Computed values

- oxygen vacancy (V_O) close to the interface between amorphous Al₂O₃ and amorphous SiO₂, 2.1 Å deep in the a-Al₂O₃ layer measured from interface 2, bonded to 3 Al: HISS (remark: one site in one model; a metastable level in HSE06; includes a wider rearrangement of the stack; not converged with the cell's size; a lower structure may be missing; the same calculation in HSE06 missed its lab check) thermodynamic transition level ε(+2/+1) relative to the valence band maximum of amorphous Al₂O₃ 4.46 eV